Computed values

free-standing (0001) La2O3 slab (hexagonal, P-3m1) comprising 4 cation layers, p(2×2), on each face 1 sets of 3 O exchanged for 2 N per 53 Å² cell, hkl on a = 3.9, b = 3.9, c = 6.1 Å
functional: r²SCAN+rVV10
remark: not checked against measurements
mean bond length of N bound to 6 cations (inside the film): 2.69 Å
mean Bader charge of N bound to 6 cations (inside the film): -1.75 e